Simulation summary

Task: estimate the r2SCAN+rVV10 result for the reaction AlCl3 → AlCl2* + Cl* (dissociative adsorption) on unpassivated Si(100) with a p(2×2) buckled-dimer reconstruction (calculated in a cell of 1.18 square nanometers) (remark: the saddle may be that of another motion).
Answer: TS bond length of the new Al-Si bond 2.41 Å, TS bond length of the new Cl-Si bond 2.09 Å and saddle-point distance R(Al···Cl) of the bond broken in the reaction 4.25 Å